At the HSE06 + one-dimensional multiphonon theory level, B on Mg's site in MgO (space group Fm-3m) (net spin 0 μB at charge +1 and 1 μB at charge 0) (remark: from an extrapolated curve; near or past the s-wave limit, so it only shows fast capture; such values missed their lab check badly, and real capture can be far faster) shows a direct non-radiative multiphonon capture cross-section for electrons at 300 K, defect initially in charge state +1 of 4.1e-14 cm², a direct non-radiative multiphonon capture cross-section for electrons at 150 K, defect initially in charge state +1 of 5.6e-14 cm², a direct non-radiative multiphonon capture cross-section for electrons at 450 K, defect initially in charge state +1 of 4.8e-14 cm², a direct multiphonon electron capture coefficient at 300 K for the defect in charge state +1 of 8.1e-07 cm³/s and an E_a of the electron capture cross section around 300 K, defect initially in charge state +1 of 0.00 eV. According to binary-encounter-Bethe (BEB) theory on G0W0 levels//ωB97X-D3(BJ), gaseous SnMeBr (name: bromo(methyl)tin) (remark: not checked against measurements) has a total EI cross section (10 eV) of 0.307 Å², a total EI cross section (12 eV) of 1.42 Å², a total EI cross section (15 eV) of 3.44 Å², a total EI cross section (20 eV) of 6.66 Å², a total EI cross section (30 eV) of 10.3 Å² and a total EI cross section (50 eV) of 12.5 Å². According to HSE06, the Fᵢ–S_{C} pair in 4H-silicon carbide (most stable configuration of each charge state) (remark: not checked against measurements) has a relaxation volume ΔV_rel of the -1 charge state, Fermi energy at the valence band edge of 18.3 Å3, a trace of the relaxation volume tensor for q = -1, E_F at the CBM of 17.9 Å3, a linear strain dependence of the formation energy under in-plane biaxial tension on (001), defect charge -1, Fermi level pinned at the valence band edge of -450 meV/%, a minimum ∂E_form/∂ε over orientations, uniaxial tension along [100] with lateral relaxation, charge state -1, Fermi level at E_v of -187 meV/% and an upper limit over orientations of the formation energy vs. tensile strain slope, uniaxial stress along [100], charge -1, Fermi energy at the valence band edge of -161 meV/%. At the HISS level, an O vacancy near the interface of GeO2 on Ge(001) (4.8 Å into the amorphous GeO2 from interface 1, at a site bonded to 2 Ge) (remark: one site in one model; one charge is only metastable; the same calculation in HSE06 missed its lab check) shows a (+1/0) charge transition level above the Ge VBM of -0.24 eV and a (0/-1) charge transition level above the Ge VBM of 1.60 eV. According to PBEsol, the band of the Ni-O stretch of O bonded to Mo and Ni (2 modes per cell) at the reacting site after the step MoO2Cl2 → MoO2Cl* + Cl* on bare Ni(111) surface (supercell cross-section 0.8 nm²) (remark: such values missed their lab check in r2SCAN+rVV10; the product may have lower forms) has an intensity-weighted harmonic frequency ΣI_iω_i/ΣI_i of 357 cm⁻¹. At the ωB97X-D3(BJ) level, gaseous TaH4I shows a μ of 1.76 D. According to PBEsol, the band of the rock of CH3 bonded to C (the 3rd highest in wavenumber of 3 such; 4 modes per cell) at the reacting site after the step ZnEt2 → ZnEt* + Et* on bare Ir(111) surface (supercell cross-section 1.0 nm²) (remark: such values missed their lab check in r2SCAN+rVV10; the product may have lower forms) has an intensity-weighted harmonic frequency ΣI_iω_i/ΣI_i of 898 cm⁻¹. At the HSE06-D3(BJ)//r2SCAN+rVV10 with a ωB97M-V cluster correction level, the etch step (*Ge)2(*GeH)Ge(OCH3) + HF(g) → (*Ge)2GeF(OCH3) + *GeH2 (HF breaking the Ge-Ge dimer bond) on (100) germanium with a 2×1 dimer reconstruction and every dimer atom singly H-terminated (supercell cross-section 1.28 nm²) (remark: not checked against measurements) shows an adsorption energy ΔE_ads of the unreacted species (more negative = more strongly bound) of -0.54 eV and a ΔE (separated reactants → product) of -0.61 eV. At the r²SCAN level, the V_Ti–Cl complex in AlTi₂N (space group P6₃/mmc) (Cl adjacent to 3 Ti, after one Al hops from its regular site into the Ti vacancy) (remark: not checked against measurements) shows a ZPE-uncorrected E_bind(Cl_i–vacancy) with attraction taken as positive of 2.55 eV and a vacancy trapping energy of interstitial chlorine with zero-point correction (positive when trapping is favorable) of 2.56 eV. According to rev-vdW-DF2, Al(CH3CH(CH2)CH3)2(Me-amd) adsorbed on Al-terminated NiAl(100) (Me-amd: N,N'-dimethylacetamidinate) (remark: some starts fell apart, so it may be short-lived) has a shortest adsorbate-surface Al-Al bond length of 2.63 angstrom, a shortest H-Al distance (adsorbate H, surface Al) of 2.00 angstrom, a shortest N-Al distance (adsorbate N, surface Al) of 1.98 angstrom, a shortest C-Al distance (adsorbate C, surface Al) of 2.13 angstrom, a longest aluminum-carbon bond length in the adsorbate of 2.07 angstrom and a r_max(C–C), adsorbate-internal bonds of 1.56 angstrom. At the DD-PBE0 on HSE06 geometries level, the V_{Si}–S_{O} pair in alpha-quartz silicon dioxide (charge +1, spin 1/2, about C1 symmetry, nucleus: O with 1 S at 1.57 Å and 1 Si at 1.66 Å, 1.57 Å from the atom with the most spin) (remark: this charge is never the stable one) shows an isotropic ¹⁷O HFCC of -1.56 MHz, an electron–nuclear dipolar coupling constant T for ¹⁷O (A∥ = A_iso + 2T) of -10.8 MHz, a quadrupolar coupling constant χ of oxygen-17 of -9.26 MHz and a Voronoi atomic spin population ρ of 0.056 electrons. At the r²SCAN level, an O atom (bonded to 4 In; 2.72 Å from the defect) at an O vacancy holding two H (charge 0; as two H on metals; the missing O was bonded to 3 In; nearest metals In at 1.8 Å, In at 2.3 Å, In at 2.4 Å, In at 3.1 Å and In at 3.3 Å) in amorphous oxide of In and Zn in the atomic ratio 5:1 (remark: such values missed their lab check; a learned potential made the glass; the sign means little, as η is near 1) shows an electric quadrupole coupling constant C_Q of the O-17 nucleus of 2.39 MHz and a quadrupolar asymmetry of 0.96. According to HSE06, the Mg_{Al}–Ga_{Al} pair in corundum (aluminum oxide) (charge +2, spin 3/2, about C1 symmetry, nucleus: O with 3 Al at 1.90 to 1.99 Å, 2.69 Å from the atom with the most spin, the higher in isotropic coupling's size of 2 such) has a ¹⁷O principal hyperfine coupling constant (smallest in magnitude) of 21.0 MHz, a principal component of A(¹⁷O) with the second-largest magnitude of 23.3 MHz, a principal component of A(¹⁷O) with the largest absolute value of -99.1 MHz and a core contribution to the ¹⁷O Fermi contact term of 34.9 MHz. According to HSE06 ΔSCF on r2SCAN+rVV10 geometries, an F atom (in F4Mo; bonded to Mo; F-Mo 1.83 Å; one of 2 alike) of reacted MoF6 (split into F3Mo (on N) and 3 × F (on Si)) on beta-Si₃N₄ (0001) (clean surface) (surface concentration Γ = 0.67 nm⁻²) (remark: its lab check passed, but had no case like this; the surface is metastable, as it has a lower form; other products may be lower; less sure, as electrons probably drifted into a level that the hole pulls down) has an E_B(F 1s) (adsorbate-free surface E_vac = 0, calibrated to one experimental line) of 691.24 eV. According to transition-state theory on HSE06-D3(BJ) on r2SCAN+rVV10 geometries, one Br atom on free-standing monolayer h-BN with a single B vacancy whose 3 rim atoms are replaced by O (remark: not checked against measurements; bonds of the sheet break open; the atom probably desorbs more easily than it passes; rough, by a factor of ten or more; no tunnelling) has a log₁₀(k/s⁻¹) for through-sheet barrier crossing from the landing site at 25 °C of -70.9 and a log₁₀(k/s⁻¹) for through-sheet barrier crossing from the landing site at 400 °C of -25.3. According to r²SCAN, an In atom (neighbours O at 2.11, 2.13, 2.20, 2.30 and 2.38 Å; H at 1.81 Å; nearest metal In at 3.22 Å; 1.81 Å from the defect) at an O vacancy holding two H (charge 0; as two H on metals; the missing O was bonded to 4 In; nearest metals In at 2.2 Å, In at 2.2 Å, In at 2.2 Å, In at 2.4 Å and In at 3.7 Å) in amorphous oxide of In and Ga in the atomic ratio 3:1 (remark: not checked against measurements; a learned potential made the glass; with the core hole its sign may differ) has an initial-state In 1s binding energy relative to the average for indium in the defect-free film of 0.23 eV and an initial-state indium 1s core-electron binding energy minus that of the same atom without the defect of 0.14 eV.